- near-interface W_Zn in an a-Al2O3/a-InGaZn4O7 stack, distance from interface 1 into the amorphous InGaZn4O7: 6.9 Å: HSE (remark: one site in one model; shallow levels aren't counted) stable defect charge from VBM to CBM of amorphous InGaZn4O7 4 e